Computed values

According to r2SCAN, Y2Ge2O7 (space group P43212) (at 300 K) has a Λ_median of heat-carrying phonons of 42 nm, a median group speed of heat-conducting phonon modes of 2.9 km s⁻¹ and a median relaxation time of heat-carrying phonons of 11 ps.
At the HSE06 level, BaBi2SnS6 (space group R3) shows an ion-clamped dielectric constant of 8.98, an optical refractive index of 3.00, an optical anisotropy Δn of 0.011, an optical reflectivity at photon energies below E_g of 0.250 and an electronic contribution to the polarizability of 47.3 Å³ per formula unit.